Simulation summary

HSE gives NaCl-type GdP a calculated energy gap of 0.00 eV.
HSE gives TlPdPaSe3 (Cmcm, #63) a calculated energy gap of 1.29 eV.